DFT results

BaSrMgWO<sub>6</sub> (#216) by r²SCAN → ρ<sub>calc</sub> 6.83 g/cc, formation energy ΔE<sub>cp</sub> relative to the most competing phases 10 meV per atom, atomization energy per atom 6.05 eV/atom
Hf2Pt3 (I4/mmm) by r²SCAN+rVV10 → ρ<sub>calc</sub> 17.97 g/cc, formation energy ΔE<sub>cp</sub> relative to the most competing phases 12 meV per atom, atomization energy per atom 7.52 eV/atom, electronic density of states at the Fermi level N(E<sub>F</sub>) 0.40 per eV per atom
NaTlBaO3 (Cc) by r²SCAN → ρ<sub>calc</sub> 7.01 g/cc, formation energy ΔE<sub>cp</sub> relative to the most competing phases -1 meV per atom, atomization energy per atom 4.02 eV/atom
BaSn<sub>2</sub>P<sub>2</sub> (#105) by r²SCAN+rVV10 → ρ<sub>calc</sub> 4.88 g/cc, formation energy ΔE<sub>cp</sub> relative to the most competing phases 55 meV per atom, atomization energy per atom 3.81 eV/atom
Ti<sub>6</sub>Ga<sub>2</sub>O (#12), nonmagnetic calculation by r²SCAN → ρ<sub>calc</sub> 5.57 g/cc, atomization energy per atom 5.04 eV/atom, electronic density of states at the Fermi level N(E<sub>F</sub>) 0.705 per eV per atom
Pr<sub>2</sub>PdO<sub>4</sub> (#64) by r²SCAN → ρ<sub>calc</sub> 7.26 g/cc, formation energy ΔE<sub>cp</sub> relative to the most competing phases 22 meV per atom
rhombohedral YCu3AgBe (R3m, #160) by r²SCAN → ρ<sub>calc</sub> 7.66 g/cc, formation energy ΔE<sub>cp</sub> relative to the most competing phases 24 meV per atom, atomization energy per atom 3.95 eV/atom, electronic density of states at the Fermi level N(E<sub>F</sub>) 0.39 per eV per atom
Fe5Co4Ge (C2/m) by r²SCAN → ρ<sub>calc</sub> 8.47 g/cc, formation energy ΔE<sub>cp</sub> relative to the most competing phases 13 meV per atom, atomization energy per atom 4.78 eV/atom, electronic density of states at the Fermi level N(E<sub>F</sub>) 0.30 per eV per atom
TiAlSi (#63) by r²SCAN → ρ<sub>calc</sub> 3.83 g/cc, formation energy ΔE<sub>cp</sub> relative to the most competing phases 55 meV per atom, atomization energy per atom 4.82 eV/atom, electronic density of states at the Fermi level N(E<sub>F</sub>) 0.37 per eV per atom
Ni<sub>9</sub>O<sub>10</sub> (#2) by r²SCAN → ρ<sub>calc</sub> 6.50 g/cc, formation energy ΔE<sub>cp</sub> relative to the most competing phases 34 meV per atom, atomization energy per atom 4.83 eV/atom
ordered GeTe<sub>0.8</sub>S<sub>0.2</sub> (#44) by r²SCAN+rVV10 → ρ<sub>calc</sub> 5.82 g/cc, formation energy ΔE<sub>cp</sub> relative to the most competing phases 73 meV per atom, atomization energy per atom 3.38 eV/atom
Sr<sub>16</sub>BeZn<sub>7</sub>P<sub>16</sub> (#1) by r²SCAN → ρ<sub>calc</sub> 3.81 g/cc, formation energy ΔE<sub>cp</sub> relative to the most competing phases 5 meV per atom, atomization energy per atom 3.53 eV/atom
Ge<sub>2</sub>SiAs<sub>3</sub> (#12) by r²SCAN+rVV10 → ρ<sub>calc</sub> 4.74 g/cc, formation energy ΔE<sub>cp</sub> relative to the most competing phases 3 meV per atom, atomization energy per atom 3.76 eV/atom
NaCu<sub>9</sub>Ge<sub>4</sub> (#140) by r²SCAN → ρ<sub>calc</sub> 7.43 g/cc, formation energy ΔE<sub>cp</sub> relative to the most competing phases -2 meV per atom, atomization energy per atom 3.72 eV/atom, electronic density of states at the Fermi level N(E<sub>F</sub>) 0.15 per eV per atom
Ag2CdSnSe2S2 (C2) by r²SCAN+rVV10 → ρ<sub>calc</sub> 5.40 g/cc, formation energy ΔE<sub>cp</sub> relative to the most competing phases 20 meV per atom, atomization energy per atom 3.24 eV/atom
BaTb2MgO5 (Immm) by r²SCAN → ρ<sub>calc</sub> 7.45 g/cc, formation energy ΔE<sub>cp</sub> relative to the most competing phases 12 meV per atom
Bi24V2O41 (P222) by HSE06 → ρ<sub>calc</sub> 8.72 g/cc, formation energy ΔE<sub>cp</sub> relative to the most competing phases -4 meV per atom
layered perovskite Sr<sub>2</sub>MoO<sub>4</sub> by r²SCAN → ρ<sub>calc</sub> 5.61 g/cc, formation energy ΔE<sub>cp</sub> relative to the most competing phases -7 meV per atom, atomization energy per atom 5.69 eV/atom, electronic density of states at the Fermi level N(E<sub>F</sub>) 0.14 per eV per atom
CaGeF<sub>6</sub> (#225) by r²SCAN+rVV10 → ρ<sub>calc</sub> 2.88 g/cc, formation energy ΔE<sub>cp</sub> relative to the most competing phases 20 meV per atom, atomization energy per atom 4.76 eV/atom
BaTe2F10 (C2/c) by r²SCAN+rVV10 → ρ<sub>calc</sub> 5.05 g/cc, formation energy ΔE<sub>cp</sub> relative to the most competing phases -35 meV per atom, atomization energy per atom 4.04 eV/atom
Cu2MgO4 (I41/a) by r²SCAN → ρ<sub>calc</sub> 5.33 g/cc, formation energy ΔE<sub>cp</sub> relative to the most competing phases 12 meV per atom, atomization energy per atom 4.27 eV/atom
Fe<sub>5</sub>Pt<sub>3</sub> (#65) by PBEsol → ρ<sub>calc</sub> 13.84 g/cc, formation energy ΔE<sub>cp</sub> relative to the most competing phases 56 meV per atom, electronic density of states at the Fermi level N(E<sub>F</sub>) 0.89 per eV per atom
BaLaCuTe3 (Pnma), no spin by r²SCAN → ρ<sub>calc</sub> 6.19 g/cc, atomization energy per atom 4.31 eV/atom
ordered In<sub>1.5</sub>Ga<sub>0.5</sub>O<sub>3</sub> (#148) by r²SCAN → ρ<sub>calc</sub> 6.93 g/cc, formation energy ΔE<sub>cp</sub> relative to the most competing phases 19 meV per atom, atomization energy per atom 4.57 eV/atom
tetragonal CeAu2Al2 (P4/nmm, #129) by r²SCAN → ρ<sub>calc</sub> 9.57 g/cc, formation energy ΔE<sub>cp</sub> relative to the most competing phases -45 meV per atom, atomization energy per atom 4.39 eV/atom, electronic density of states at the Fermi level N(E<sub>F</sub>) 0.55 per eV per atom
CuMn<sub>2</sub>Te<sub>4</sub> (#227) by r²SCAN → ρ<sub>calc</sub> 6.29 g/cc, formation energy ΔE<sub>cp</sub> relative to the most competing phases -9 meV per atom, atomization energy per atom 3.16 eV/atom, electronic density of states at the Fermi level N(E<sub>F</sub>) 0.40 per eV per atom
CTe2 (I-42d), no spin by r²SCAN+rVV10 → ρ<sub>calc</sub> 6.00 g/cc, atomization energy per atom 3.28 eV/atom, electronic density of states at the Fermi level N(E<sub>F</sub>) 0.062 per eV per atom
SrAl<sub>2</sub>Te<sub>4</sub> (#125) by r²SCAN → ρ<sub>calc</sub> 4.57 g/cc, formation energy ΔE<sub>cp</sub> relative to the most competing phases -33 meV per atom, atomization energy per atom 3.59 eV/atom
Mn<sub>3</sub>Co<sub>4</sub>Ge (#166) by r²SCAN → ρ<sub>calc</sub> 8.55 g/cc, formation energy ΔE<sub>cp</sub> relative to the most competing phases 31 meV per atom, atomization energy per atom 4.26 eV/atom, electronic density of states at the Fermi level N(E<sub>F</sub>) 0.55 per eV per atom
Y<sub>4</sub>InTe<sub>3</sub> (#65) by r²SCAN+rVV10 → ρ<sub>calc</sub> 6.03 g/cc, formation energy ΔE<sub>cp</sub> relative to the most competing phases 19 meV per atom, atomization energy per atom 4.79 eV/atom, electronic density of states at the Fermi level N(E<sub>F</sub>) 0.39 per eV per atom
LiZn<sub>2</sub>AlSe<sub>4</sub> (#121) by r²SCAN+rVV10 → ρ<sub>calc</sub> 4.43 g/cc, formation energy ΔE<sub>cp</sub> relative to the most competing phases 6 meV per atom, atomization energy per atom 3.47 eV/atom
BiCuTe<sub>2</sub> (#62) by r²SCAN → ρ<sub>calc</sub> 7.20 g/cc, formation energy ΔE<sub>cp</sub> relative to the most competing phases 42 meV per atom, atomization energy per atom 2.83 eV/atom